At the DFT-PBE level, NbNaS3 (R3c, No. 161) shows a cell volume per atom of 22.0 Å³ per atom. At the PET-OMat-S (machine-learned potential) level, Nb5C6 (P63/mcm) shows a formation enthalpy of -0.10 eV per atom. According to DFT-PBE, a two-dimensional crystal of PdBr2 (palladium bromide) (lattice fixed to that of NiBr2) has a computed band-gap energy of 0.00 eV. According to DFT (LDA), a two-dimensional crystal of GeSe (germanium selenide) (uniaxial Δa/a_0 = +0.75%, with a the shortest lattice vector) has an ionization energy of 4.46 eV. According to DFT-PBEsol, Hf2CSi (Pmmn, No. 59) (under 3 GPa) has a cell volume per atom of 15.0 Å³ per atom. At the DFT-PBEsol level, MoRh (R-3m) (-1% biaxial strain in the (0001) plane) shows a unit cell dimension a of 2.694 Å, a unit-cell parameter c of 13.51 Å, a theoretical density of 11.67 g cm⁻³, an average distance from each atom to its closest neighbor of 2.694 Å, a minimum first-shell distance around Rh of 2.694 Å and a first-shell Rh bond distance (max.) of 2.736 Å. According to DFT-PBE, Fe4CoNi3 (I4/mmm) has a total magnetic moment per atom of 1.73 μB/atom. According to DFT-PBEsol, PbGe5 (P21, No. 4) (under biaxial strain of +1% in the (001) plane) has a cell volume per atom of 22.9 Å³ per atom.